DFT results

Task: estimate the r²SCAN result for the Mn4 Si2 Y1(110) surface [Cmmm] (14.7-Å-thick slab).
Answer: specific surface energy 2.62 J m⁻²

Task: estimate the HSE12s result for the Pt1 Ta1(101) surface [P4/mmm] (4.6-Å-thick slab) (remark: doubtful: it includes the strain energy of another functional's geometry).
Answer: specific surface energy 2.34 J m⁻²

Q: What does r²SCAN give for the (110) surface of Mo2Pd3 [I4/mmm] (3.8 Å film)?
A: The specific surface energy is 2.15 J m⁻².

Task: estimate the PBEsol result for the (0001) surface of Co2AgSn4 [R-3m] (9.0 Å film).
Answer: specific surface energy 0.97 J m⁻²

Q: What does MACE-MPA-0 (machine-learned potential) give for the Ru4 Sc1 Zr3(10-10) surface [R-3m] (5.3-Å-thick slab)?
A: The specific surface energy is 2.09 J m⁻².

Q: What does r²SCAN give for the (100) surface of Na5H4F [C2/m] (9.7 Å film)?
A: The specific surface energy is 0.79 J m⁻².

Task: estimate the PBEsol result for the (101) surface of Cr2B (dichromium boride) [I4/mcm] (6.5-Å-thick slab).
Answer: specific surface energy 3.87 J m⁻²

Task: estimate the r²SCAN result for the (100) surface of Ca2ScCu9 [C2/m] (8.2 Å film).
Answer: specific surface energy 1.09 J m⁻²

Q: What does PET-OMAD-S (machine-learned potential) give for the (100) surface of RbHS [Cmcm] (9.8 Å film)?
A: The specific surface energy is 0.18 J m⁻².

Q: What does r²SCAN give for the (11-20) surface of Cd3S2Te [P3m1] (4.3 Å film)?
A: The specific surface energy is 0.27 J m⁻².

Task: estimate the BEEF-vdW result for the La3 Mn2 N5(100) surface [Immm] (7.2-Å-thick slab) (remark: not the ground state; doubtful: it includes the strain energy of another functional's geometry).
Answer: specific surface energy 1.42 J m⁻²

Task: estimate the PBEsol result for the Pb4 S5 Sn1(11-20) surface [R-3m] (6.2-Å-thick slab).
Answer: specific surface energy 0.51 J m⁻²

Q: What does HSE06 give for the C2 N3 Ti8(110) surface [C2/m] (15.3-Å-thick slab) (remark: doubtful: it includes the strain energy of another functional's geometry)?
A: The specific surface energy is 2.57 J m⁻².

Task: estimate the PET-OMat-S (machine-learned potential) result for the Ag4 Au3 In2(100) surface [C2/m] (8.8-Å-thick slab).
Answer: specific surface energy 0.75 J m⁻²

Task: estimate the vdW-DF2 result for the Cd2 S2 Te1 Zn1(11-20) surface [P3m1] (4.1-Å-thick slab) (remark: doubtful: it includes the strain energy of another functional's geometry).
Answer: specific surface energy 0.19 J m⁻²

Q: What does PET-OMat-S (machine-learned potential) give for the Bi1 Ca2 Sb1(11-20) surface [R3m] (4.9-Å-thick slab)?
A: The specific surface energy is 0.56 J m⁻².

Q: What does r²SCAN+SOC give for the Ba1 Hf1 Se3(010) surface [Cmcm] (10.7-Å-thick slab) (remark: doubtful: it includes the strain energy of another functional's geometry)?
A: The specific surface energy is 0.27 J m⁻².

Q: What does BEEF-vdW give for the (100) surface of NaMg2InSe4 [I-42m] (12.5 Å film) (remark: doubtful: it includes the strain energy of another functional's geometry)?
A: The specific surface energy is 0.62 J m⁻².

Q: What does r²SCAN give for the As2 Pd7 Sb2 Zn1(001) surface [I4/mmm] (14.9-Å-thick slab) (remark: doubtful: it includes the strain energy of another functional's geometry)?
A: The specific surface energy is 1.09 J m⁻².

Task: estimate the r²SCAN result for the (110) surface of Mg4ZnIn5 [P4/mmm] (6.7 Å film).
Answer: specific surface energy 0.63 J m⁻²

Q: What does PET-OMat-S (machine-learned potential) give for the Pt3 U1(0001) surface [P63/mmc] (5.0-Å-thick slab)?
A: The specific surface energy is 1.25 J m⁻².

Q: What does PBEsol give for the Ir1 Pd5(11-20) surface [P-6m2] (8.2-Å-thick slab)?
A: The specific surface energy is 2.09 J m⁻².

Task: estimate the r²SCAN result for the Co2 Hf3 Si4(110) surface [C2/m] (3.6-Å-thick slab).
Answer: specific surface energy 2.15 J m⁻²

Task: estimate the r²SCAN+rVV10 result for the (010) surface of La2SnO5 [Pbam] (9.7 Å film).
Answer: specific surface energy 1.60 J m⁻²